Calculated properties

## platinum silicide (Pnma), MnP-type, b < a < c
r2SCAN results
Bader net atomic charge on Si with 6 Pt and 2 Si nearest neighbours: 1.19 e
Bader net atomic charge on Pt with 6 Si and 4 Pt nearest neighbours: -1.19 e

## amorphous ternary oxide containing indium and zinc in a mole ratio of 5 to 1, O atom (bonded to 2 In and 1 Zn; 3.86 Å from the defect) at an O vacancy (charge +2; the missing O was bonded to 3 In; nearest metals In at 1.9 Å, In at 2.0 Å, In at 2.2 Å, In at 3.7 Å and In at 3.9 Å)
HSE06 on r2SCAN geometries results
remark: such values missed their lab check; a learned potential made the glass
¹⁷O QCC (C_Q): 4.99 MHz

## hafnium (P63/mmc), under uniaxial tension along [10-10], all other stress components relaxed
r2SCAN results
length of the most stretched Hf–Hf bond at 0% tensile strain: 3.194 Å
length of the most stretched Hf–Hf bond at 1% tensile strain: 3.216 Å
length of the most stretched Hf–Hf bond at 2.5% tensile strain: 3.249 Å
length of the most stretched Hf–Hf bond at 5% tensile strain: 3.305 Å

## amorphous ternary oxide containing indium and zinc in a mole ratio of 1 to 3, Zn atom (bonded to 4 O at 1.88 to 2.04 Å), non-defective cell, melt-quench realization 6
LAK on r2SCAN geometries results
remark: such values missed their lab check; a learned potential made the glass
⁶⁷Zn quadrupole coupling constant (C_Q): 17.0 MHz

## amorphous ternary oxide containing indium and gallium in a mole ratio of 1 to 5, Ga atom (bonded to 4 O at 1.82 to 1.91 Å), non-defective cell, melt-quench realization 4
LAK on r2SCAN geometries results
remark: such values missed their lab check; a learned potential made the glass; the sign means little, as η is near 1
⁷¹Ga C_Q: 22.9 MHz

## bare Ni(111), ordered monolayer of the phosphonic acid C10H6F17O3P (R-PO(OH)2 → RPO3H* + ½ H2, R = 1H,1H,2H,2H-perfluorodecyl), 3.21 molecules per nm², 1 per cell
optB88-vdW on rev-vdW-DF2 geometries results
remark: not checked against measurements; uncertain by about 0.2 μB
adsorbate-induced shift in the spin moment of the FM slab: 0.1 μB per molecule

## reaction SiH2I2* → SiHI2* + H* on Si-terminated IrSi(011) (axes b < a < c) precovered with 2.5 CH2CHCH2 per nm², supercell area of 1.57 nm²
RPBE//rev-vdW-DF2 results
remark: the layer rearranges into a higher form than its reference, and a lower one may exist
E_a of the reverse step, with the products adsorbed apart as the reference: 1.98 eV

## interstitial O at the Σ5 (310)[001] symmetric tilt grain boundary in θ-CuAl2, 1.1 solute atoms per nm²
PBEsol + Landauer transport results
remark: the same calculation in r2SCAN missed its lab check on pure metals' clean boundaries; may include another fault beside the boundary; may not be converged
ΔRA relative to the clean boundary: 0.167 fΩ m²
RA product: 0.614 fΩ m²
1 − T̄ (T̄ = mean electron transmission probability): 37.0 %
Landauer G/A: 0.6026 ×10¹⁵ S/m²

## CH3NH* → CH3* + NH* on HfSi(210) (Si-term., b < c < a)
RPBE//rev-vdW-DF2 results
remark: not checked against measurements
reaction energy at infinite separation of the adsorbed species: -0.46 eV

## hexagonal gallium nitride, interstitial molybdenum, charge +1, spin 1/2, about C3v symmetry, nucleus: Ga with 4 N at 1.92 to 2.00 Å and 1 Mo at 2.69 Å, 2.69 Å from the atom with the most spin, mean of 3 alike
PBEsol on HSE06 geometries results
spin density integrated over the atom's Voronoi cell: 0.007 electrons

## the gas-phase ligand exchange Ga(CH3)3 + GeH4 → GaH(CH3)2 + GeH3CH3
CCSD(T)//ωB97X-D3(BJ) results
remark: not checked against measurements; its basis overbinds saddles with such heavy atoms, so the barrier is probably too low
Δ‡H at 298 K (singlet PES, referenced to separated reactants): 131.2 kJ mol⁻¹

## 1L MoS2 + 5.7 O nm⁻², recoil ejection of S from the surface, kick along the outward normal to the S atom, which has 2 S-Mo and 1 S-S bonds to the surface and lies 4.55 Å below the highest atom, 1.40 nm² cell at 0 K, one trajectory after a recoil of 6.802 eV
r2SCAN molecular dynamics results
instantaneous restoring force experienced by S at time 8.56 fs: 3.46 eV/Å
instantaneous restoring force experienced by S at time 18.58 fs: 2.85 eV/Å
instantaneous restoring force experienced by S at time 28.56 fs: 2.18 eV/Å
instantaneous restoring force experienced by S at time 42.61 fs: 1.24 eV/Å
instantaneous restoring force experienced by S at time 58.8 fs: 0.93 eV/Å
instantaneous restoring force experienced by S at time 76.29 fs: 0.35 eV/Å